First-principles data

[rev-vdW-DF2] reaction Ti(N(CH3)2)3Cp(NH)* → Ti(N(CH3)2)3(Cp)* + NH* on N/Ti-terminated TiN(100) (remark: this method puts whole depositions too far uphill): reaction energy with each species adsorbed separately = 0.88 eV
[HSE06-D3(BJ)//r2SCAN+rVV10] anatase TiO2(001) surface hydroxylated with 4.7 singly coordinated (terminal) OH per nm², reaction O-H* + O-TiF3* → (O)2TiF2* + HF (later ligand exchange; following O-H* + TiF4 → O-TiF3* + HF; the grafted Ti is bonded to one O and one OH of the surface), 1.28 nm² cell (remark: not checked against measurements): reaction energy to the separated products = 0.72 eV, reaction energy with products still adsorbed = 0.42 eV, E_des of the gaseous product = 0.29 eV
[optB88-vdW//rev-vdW-DF2] cleavage of SiH2Cl2* into SiHCl2* and H* on CsCl-structured RuSi(110) with Ru/Si termination and 7.2 preadsorbed Cl per nm², 0.97 nm² cell (remark: not checked against measurements; the layer rearranges into a higher form than its reference, and a lower one may exist; an adsorbed state may be short-lived): reaction energy with each species adsorbed separately = -0.01 eV
[optB88-vdW//rev-vdW-DF2] N2O* dissociation to NO* + N* on PF3/Rh(111) with 3.0 PF3 species/nm², 1.01 nm² cell (remark: not checked against measurements): reaction energy with each species adsorbed separately = -1.82 eV
[optB88-vdW//rev-vdW-DF2] the reaction NH* → H* + N* on Si/Ti-terminated Ti5Si3(0001) (remark: not checked against measurements; the program warned about an electronic state; an adsorbed atom has sunk below the surface): reaction energy with each species adsorbed separately = -2.83 eV
[RPBE//rev-vdW-DF2] *CHCHCCHC → *CHCHCCC + *H on the Co/Si-terminated CoSi2(110) facet (remark: not checked against measurements): reaction energy with each species adsorbed separately = 0.56 eV
[HSE06-D3(BJ)//r2SCAN+rVV10] dimerized Ge(100)-(2×1) with one terminal Ge-H bond per dimer atom, etch step (*Ge)2GeBr2 + Br2(g) → (*Ge)GeBr3 + *GeBr (Br2 breaking the Ge-Ge back bond; once the site has reacted with 1 HBr), 1.28 nm² cell (remark: not checked against measurements): energy of reaction (infinitely separated reactants to product) = -1.14 eV, reaction energy from separated reactants to product at the most favorable site found = -1.44 eV
[r2SCAN+rVV10//rev-vdW-DF2] surface reaction SiH3N(C(CH3)(NCH(CH3)2))(CH(CH3)2)(ads) → SiH2N(C(CH3)(NCH(CH3)2))(CH(CH3)2)(ads) + H(ads) on Co(0001) (remark: not checked against measurements; a lower, chelated state may have been missed): reaction energy with each species adsorbed separately = -2.49 eV
[optB88-vdW//rev-vdW-DF2] elementary step Si3H8(ads) → SiH3SiHSiH3(ads) + H(ads) on CO-precovered (5.7 nm⁻²) δ-Ni2Si(100) with Ni termination, indexed in the b < a < c setting, 1.05 nm² cell (remark: not checked against measurements; the layer rearranges into a higher form than its reference, and a lower one may exist; it may split as it lands; an adsorbate has partly split): reaction energy with each species adsorbed separately = -0.40 eV
[rev-vdW-DF2] surface reaction CH3CH2C(O)CHCCCH(ads) + O(ads) → CH2CH2C(O)CHCCCH(ads) + OH(ads) on Ir(100) (remark: not checked against measurements): reaction energy with each species adsorbed separately = -0.42 eV
[ωB97M-V//r2SCAN+rVV10] hydroxylated bixbyite Y2O3(111) (3.1 bridging OH nm⁻²), reaction OH* + CF3COOH → O2CCF3* + H2O (surface group's replacement), 1.94 nm² cell (remark: not checked against measurements): energy of the separated products relative to the separated reactants = -1.26 eV
[HSE06-D3(BJ)//r2SCAN+rVV10] α-cristobalite SiO2(101) with 4.9 single silanols per nm², reaction O-WCl4* + N2H4 → O-WCl3(NHNH2)* + HCl (co-reactant's ligand exchange; following O-H* + WCl5 → O-WCl4* + HCl; the grafted W is bonded to one O and one OH of the surface), 1.63 nm² cell (remark: not checked against measurements; other bonds change too): energy of the separated products relative to the separated reactants = -0.06 eV, energy of reaction from isolated reactants to adsorbed products, before any product desorbs = -0.70 eV, E_des of the gaseous product = 0.65 eV
[r2SCAN+rVV10//rev-vdW-DF2] reaction Al(hfac)I* → Al(hfac)* + I* on Al/Cu-terminated η2-CuAl(001) (axes b < c < a), hfac: hexafluoroacetylacetonate (remark: this method puts whole depositions too far uphill): reaction energy with each species adsorbed separately = 0.56 eV
[rev-vdW-DF2] adsorbed H2 reacting with adsorbed F to give adsorbed HF and adsorbed H on Si-terminated HfSi(210) (axes b < c < a) (remark: not checked against measurements): reaction energy with each species adsorbed separately = 1.28 eV
[RPBE//rev-vdW-DF2] SiCl2(CH3)2* → SiCl2CH3* + CH3* on Ni(111) (remark: not checked against measurements): reaction energy with each species adsorbed separately = 0.09 eV
[r2SCAN+rVV10//rev-vdW-DF2] cleavage of CH3C(O)CC(CH3)O* into CH3CCC(CH3)O* and O* on RhAl(110) with Al/Rh termination and 5.9 preadsorbed O per nm², 1.01 nm² cell (remark: not checked against measurements; the surface itself rearranges): reaction energy with each species adsorbed separately = -0.80 eV
[r2SCAN+rVV10] Nb2O5 (amorphous), reaction Nb-O + HF → Nb-F + H-O of one molecule with one Nb-O bond, mean over 3 typical bonds (remark: this method missed its lab check on reaction energies; a learned potential made the glass; the search is unsure in glasses with a metal; many such bonds gave no path; at some sites the attacked bond doesn't fully break): energy of reaction from the separated gas molecule and glass, negative when energetically favored = -0.50 eV
[rev-vdW-DF2] the reaction WO2* → WO* + O* on Si-terminated tetragonal WSi2(112) precovered with 12.1 O per nm², 1.24 nm² cell (remark: this method puts whole depositions too far uphill; the surface itself rearranges; the layer rearranges into a higher form than its reference, and a lower one may exist; an adsorbed state may be short-lived; may include a further rebuilding of the surface): reaction energy with each species adsorbed separately = 1.37 eV
[RPBE//rev-vdW-DF2] reaction Al(CH3CH(CH2)CH3)Cl2* → Al(CH3CH(CH2)CH3)Cl* + Cl* on Al-terminated D023-ZrAl3(110) (remark: this method puts whole depositions too far uphill): reaction energy with each species adsorbed separately = -0.15 eV
[HSE06-D3(BJ)//r2SCAN+rVV10] bare amorphous InGaZnO4, etch step *GaCl + *O + HCl(g) → *GaCl-Cl + *O-H (HCl splitting its H-Cl bond; once the site has reacted with 1 HCl), at a site with one Ga that starts bonded to O at 1.82, O at 1.85, O at 1.87 and Cl at 2.14 Å, 1.16 nm² cell (remark: not checked against measurements; one patch of a glass that a learned potential made; other bonds change too): reaction energy from separated reactants to product at the most favorable site found = -1.04 eV
[optB88-vdW//rev-vdW-DF2] reaction Ru(PhEt)(chd)* → Ru(PhEt)* + chd* on Ru(10-11), PhEt: ethylbenzene, chd: 1,3-cyclohexadiene (remark: this method puts whole depositions too far uphill; an adsorbed state has a lower form, perhaps behind a barrier): reaction energy with each species adsorbed separately = -2.86 eV
[optB88-vdW//rev-vdW-DF2] the reaction IrF* → Ir* + F* on Al/Ir-terminated IrAl(110) precovered with 15.6 Al per nm², 1.02 nm² cell (remark: this method puts whole depositions too far uphill; the surface itself rearranges): reaction energy with each species adsorbed separately = -0.87 eV
[RPBE//r2SCAN+rVV10] HfO2(-111) (monoclinic, fluorinated surface, 18.3 F/nm²), etch step *HfF4 + *O + HF(g) + HF(g) → *HfF4-F + *O-H + HF(g) (HF splitting its H-F bond over HfF4 and O, with a second HF as the proton's relay), at a site where one Hf atom starts bonded to O at 1.96, O at 1.98, O at 2.22, F at 2.01, F at 2.05, F at 2.14, F at 2.34 Å, 1.31 nm² cell (remark: not checked against measurements; an adsorbed atom ends beneath the surface; other bonds change too; the surface is metastable, as it has a lower form): best-site net reaction energy including product desorption, relative to the separated reactants = -0.26 eV
[rev-vdW-DF2//r2SCAN+rVV10] otherwise adsorbate-free β2(2×4) InAs(001), reaction CH3* + H* → CH4(g) (recombinative desorption) at a threefold atom at the trench's edge and the dimer atom that it bears (In-CH3 and As-H), 2.96 nm² cell (remark: not checked against measurements): reaction energy to the separated products = -0.49 eV, reaction energy with products still adsorbed = -0.65 eV, E_des of the gaseous product = 0.16 eV